DFT results

1. CmCdO2 (space group P4/mmm): LDA+U+SOC (remark: doubtful: it includes the strain energy of another functional's geometry) ΔH_mix referenced to CmO (Fm-3m) and CdO (Fm-3m) -25.10 meV per atom